Computed values

| crystal | space group | system | method | remark | distance from the Cl atom to its nearest neighbour, Zn (charge +1) [Å] | distance from the Cl atom to its nearest neighbour, Zn (charge -1) [Å] |
|---|---|---|---|---|---|---|
| MgZnO2 | Pmc21 | Cl interstitial, ordered phase of the alloy | hybrid DFT (HSE06) | the guest may have taken a host atom's site | 2.36 | 2.33 |